Relaxed structures from a DFT study of Se on P's site next to a vacancy of In in InP (F-43m)

They can include metastable forms, forms that only their symmetry keeps from distorting, and reference structures, such as a clean host or a free molecule. Many lattices were held, and may come from another functional. Learned potentials proposed many of the starting structures, and made any amorphous part.

A supercell with the defect (107 In, 107 P and 1 Se atoms, charge -1, net moment 1 μB), relaxed in HSE06:
215
Lattice="0 0 17.7201 0 17.7203 0 -17.7203 0 0" pbc="T T T"
In -5.914 -0.001 0
In -14.777 2.93 0.019
In -8.869 2.946 0.004
In -17.712 5.911 0.002
In -11.816 5.904 0.002
In -5.907 5.91 0
In -14.762 8.874 0
In -8.863 8.863 -0.001
In -2.939 8.864 -0.002
In -8.87 14.765 0.003
In -11.846 17.694 0.026
In -17.603 11.886 0.077
In -14.861 14.669 0.12
P -1.445 10.337 1.442
P -16.236 1.446 1.505
P -10.345 1.467 1.474
P -4.437 1.487 1.463
P -13.292 4.423 1.476
P -7.389 4.431 1.472
P -1.47 4.433 1.475
P -16.241 7.391 1.475
P -10.338 7.387 1.476
P -4.426 7.387 1.471
P -13.3 10.348 1.483
P -7.382 10.339 1.474
P -10.344 13.292 1.476
P -4.423 13.301 1.465
P -13.331 16.233 1.486
P -7.387 16.244 1.475
Se -1.398 16.148 1.572
P -16.437 13.442 1.668
In -11.823 8.874 2.947
In -5.905 8.861 2.95
In -8.867 11.817 2.949
In -2.932 11.796 2.901
In -14.837 11.903 2.862
In -2.961 0.044 2.96
In -11.831 2.931 2.959
In 0.001 2.941 2.951
In -5.911 2.96 2.954
In -14.769 5.907 2.952
In -8.866 5.906 2.952
In -2.948 5.91 2.951
In -17.716 8.874 2.956
In -11.846 14.765 2.955
In -5.904 14.769 2.95
In -8.87 17.716 2.955
In -14.861 17.6 3.051
P -16.436 16.052 4.277
P -13.317 1.449 4.415
P -7.386 1.475 4.427
P -1.447 1.458 4.445
P -16.242 4.423 4.429
P -10.34 4.422 4.424
P -4.423 4.427 4.43
P -13.284 7.383 4.427
P -7.384 7.386 4.428
P -1.469 7.384 4.428
P -16.212 10.34 4.405
P -10.338 10.341 4.43
P -4.419 10.341 4.419
P -13.323 13.294 4.426
P -7.384 13.293 4.426
P -10.344 16.243 4.428
P -4.423 16.254 4.418
P -1.539 13.201 4.517
In -14.836 14.858 5.817
In -17.603 17.643 5.834
In -11.829 0.001 5.904
In -5.904 0.004 5.904
In -14.76 2.938 5.907
In -2.935 2.942 5.898
In -8.862 2.954 5.905
In -17.713 5.905 5.904
In -11.81 5.906 5.904
In -5.901 5.909 5.904
In -14.761 8.867 5.895
In -8.861 8.868 5.902
In -2.941 8.867 5.9
In -17.649 11.8 5.918
In -11.837 11.835 5.885
In -5.896 11.822 5.898
In -8.867 14.771 5.902
In -2.93 14.818 5.921
P -16.247 1.473 7.381
P -10.336 1.475 7.381
P -4.424 1.476 7.383
P -13.286 4.43 7.383
P -7.382 4.432 7.382
P -1.471 4.429 7.383
P -16.237 7.386 7.381
P -10.331 7.388 7.381
P -4.424 7.391 7.379
P -13.286 10.338 7.382
P -7.376 10.342 7.377
P -1.462 10.338 7.381
P -16.212 13.314 7.379
P -10.338 13.289 7.378
P -4.418 13.302 7.377
P -13.3 16.237 7.371
P -7.382 16.245 7.38
P -1.444 16.277 7.382
In -14.762 0 8.845
In -17.716 14.763 8.845
In -11.823 14.772 8.845
In -8.863 0 8.856
In -2.939 0 8.855
In -17.712 2.948 8.853
In -11.813 2.951 8.859
In -5.904 2.953 8.856
In -14.764 5.905 8.858
In -8.858 5.909 8.857
In -2.948 5.909 8.854
In -17.71 8.859 8.861
In -11.812 8.865 8.855
In -5.903 8.864 8.855
In -14.762 11.825 8.852
In -8.861 11.818 8.851
In -2.941 11.82 8.852
In -5.904 14.77 8.859
P -13.289 1.473 10.336
P -7.384 1.477 10.333
P -1.471 1.479 10.338
P -16.242 4.428 10.336
P -10.333 4.431 10.334
P -4.427 4.433 10.332
P -13.286 7.386 10.334
P -7.381 7.388 10.332
P -1.472 7.384 10.335
P -16.237 10.339 10.334
P -10.33 10.338 10.332
P -4.423 10.34 10.328
P -13.284 13.293 10.337
P -7.384 13.292 10.333
P -1.469 13.292 10.335
P -16.241 16.244 10.329
P -10.338 16.243 10.332
P -4.426 16.249 10.332
In -5.907 0 11.81
In -14.766 2.946 11.816
In -8.862 2.952 11.813
In -2.948 2.955 11.809
In -17.715 5.906 11.814
In -11.813 5.906 11.813
In -5.904 5.91 11.81
In -14.764 8.861 11.814
In -8.858 8.863 11.81
In -2.948 8.865 11.81
In -17.713 11.816 11.815
In -11.809 11.816 11.813
In -5.901 11.816 11.81
In -14.769 14.768 11.813
In -8.866 14.767 11.813
In -2.948 14.768 11.809
In -17.712 17.718 11.808
In -11.816 17.717 11.816
P -16.241 1.467 13.298
P -10.336 1.474 13.291
P -4.431 1.479 13.286
P -13.289 4.427 13.292
P -7.384 4.432 13.288
P -1.472 4.429 13.291
P -16.242 7.384 13.292
P -10.333 7.386 13.288
P -4.427 7.388 13.286
P -13.286 10.337 13.289
P -7.382 10.338 13.287
P -1.471 10.337 13.29
P -16.242 13.291 13.296
P -10.34 13.295 13.297
P -4.422 13.289 13.292
P -13.293 16.244 13.296
P -7.389 16.248 13.288
P -1.47 16.244 13.286
In -2.949 0.001 14.755
In -11.819 2.944 14.775
In -17.716 2.952 14.768
In -5.909 2.952 14.767
In -14.766 5.904 14.773
In -8.862 5.906 14.768
In -2.948 5.91 14.765
In -17.712 8.867 14.772
In -11.813 8.86 14.768
In -5.904 8.863 14.766
In -14.761 11.812 14.782
In -8.862 11.815 14.765
In -2.935 11.822 14.778
In -11.831 14.76 14.788
In -5.911 14.765 14.759
In 0.001 14.769 14.778
In -14.777 17.701 14.789
In -8.87 17.715 14.773
P -7.389 1.476 16.243
P -1.481 1.475 16.244
P -10.336 4.428 16.245
P -4.431 4.434 16.241
P -13.289 7.384 16.246
P -7.384 7.387 16.242
P -1.471 7.382 16.24
P -16.247 10.339 16.246
P -10.336 10.339 16.244
P -4.424 10.336 16.243
P -7.386 13.293 16.244
P -4.436 16.256 16.233
P -13.294 1.467 16.252
P -16.241 4.421 16.253
P -13.317 13.304 16.27
P -1.447 13.274 16.262
P -16.236 16.215 16.273
P -10.345 16.246 16.253
In -17.698 0.015 17.705
In -2.949 2.965 17.718
In -11.829 11.815 17.718
In -5.904 11.816 17.715
In -2.961 14.759 17.676
